Q: What does r2SCAN meta-GGA give for Al₂Ni₃Mn [P3̄m1]?
A: The volume-normalized absorption cross section of a small nanosphere in water (400–700 nm) is 20 μm²/μm³ and the volume-normalized absorption cross section of a small nanosphere in water (700–1350 nm) is 6.4 μm²/μm³.

Task: estimate the r2SCAN meta-GGA result for Al₃Au₂Ba [Cmcm].
Answer: ε_2 at 0.5 eV excluding the intraband (Drude) term 38, ε_2 at 0.75 eV excluding the intraband (Drude) term 22, ε_2 at 1 eV excluding the intraband (Drude) term 27, ε_2 at 1.25 eV excluding the intraband (Drude) term 33, ε_2 at 1.5 eV excluding the intraband (Drude) term 34 and ε_2 at 2 eV excluding the intraband (Drude) term 28

Task: estimate the r2SCAN+rVV10 result for BiTl₂CsBr₆ [R3].
Answer: electron effective mass 2.40 m_0

Q: What does r2SCAN+rVV10 give for C₁₇H₁₁N₃O₃ [P2₁]?
A: The electron effective mass is 11.00 m_0.

Task: estimate the r2SCAN meta-GGA result for Mg6NiRh5 [Immm].
Answer: elastic stiffness constant C44 79.8 GPa, elastic stiffness constant C55 46.4 GPa and elastic stiffness constant C66 79.6 GPa

Q: What does r2SCAN+rVV10 give for Bi₂LaK₃Te₆ [C2/m]?
A: The occupied Bi 6s band center relative to the valence band maximum is -10.06 eV, the Bi 6p electron count per atom (filled states) is 2.5, the Te 5s electron count per atom (filled states) is 1.8, the occupied Te 5s band center relative to the valence band maximum is -9.64 eV, the Te 5p electron count per atom (filled states) is 4.7 and the occupied Te 5p band center relative to the valence band maximum is -1.13 eV.

Q: What does r2SCAN shifted to the HSE06 gap give for AlReGe [I4mm]?
A: The theoretical E_onset − E_g is 0.56 eV, the direct optical absorption onset E_onset at 10 μm⁻¹ is 2.07 eV, the direct optical absorption coefficient α at λ = 589 nm is 11 per μm and the photovoltaic efficiency limit of a 0.5 μm film from direct optical transitions is 12.2 %.

Q: What does r2SCAN+rVV10 give for Cm₂Sb [I4/mmm]?
A: The worst-axis ρ_0λ is 37.2 ×10⁻¹⁶ Ω m² and the degree of spin polarization of the current is 61 %.

Task: estimate the r2SCAN meta-GGA result for ZnTa₂P₆O₂₁ [P2₁/c].
Answer: mean Bader effective charge Q_B of Zn 1.52 e, mean Bader effective charge Q_B of Ta 3.18 e, mean Bader effective charge Q_B of P 3.91 e and mean Bader effective charge Q_B of O -1.49 e

Q: What does r2SCAN meta-GGA give for Rh₂AcSi [Cmcm]?
A: The mean Bader effective charge Q_B of Ac is 1.68 e, the mean Bader effective charge Q_B of Rh is -1.09 e and the mean Bader effective charge Q_B of Si is 0.49 e.

Q: What does r2SCAN meta-GGA give for GaMn₃C₂ [P6₃/mmc]?
A: The free-carrier plasma frequency is 3.04 eV, the rms electron group velocity at E_F is 4.47 ×10⁵ m/s, the ρ_0λ product is 25.2 ×10⁻¹⁶ Ω m², the smallest intraband plasma frequency is 0.95 eV, the maximum plasma frequency is 3.67 eV and the figure of merit ρλ along the optimal transport axis is 17.5 ×10⁻¹⁶ Ω m².

Task: estimate the r2SCAN+rVV10 result for TaSnS₄ [C2/m].
Answer: principal EFG component V_zz at the Sn site 4.84 ×10²¹ V/m², EFG asymmetry (Sn) 0.23, principal EFG component V_zz at the Ta site -11.4 ×10²¹ V/m², EFG asymmetry (Ta) 0.37, Ta NQCC (absolute value) 874 MHz and position of the highest-frequency peak in the tantalum NQR spectrum 185 MHz

Q: What does r2SCAN + spin-orbit coupling give for Sn₂PdFeNb₂ [I4̄2d]?
A: The spin splitting ΔE_VB is 12 meV and the CB spin splitting is 0.00 meV.

Q: What does r2SCAN meta-GGA give for ZnAuY₃ [Cmcm]?
A: The elastic stiffness constant C11 is 112 GPa, the elastic stiffness constant C12 is 45.3 GPa, the elastic stiffness constant C13 is 44.8 GPa, the elastic stiffness constant C22 is 88.4 GPa, the elastic stiffness constant C23 is 55.6 GPa and the elastic stiffness constant C33 is 102 GPa.

Q: What does r2SCAN meta-GGA give for Mg₂As [I4/mmm]?
A: The first-neighbor distance r(Mg–As) is 2.66 angstrom.

Task: estimate the r2SCAN meta-GGA result for ZnAu₃Ag₄ [C2/m].
Answer: Ag 4d electron count per atom (filled states) 9.9, occupied Ag 4d band centre relative to E_F -4.86 eV, Au 5d electron count per atom (filled states) 9.8, occupied Au 5d band centre relative to E_F -4.45 eV, Zn 3d electron count per atom (filled states) 10 and occupied Zn 3d band centre relative to E_F -7.74 eV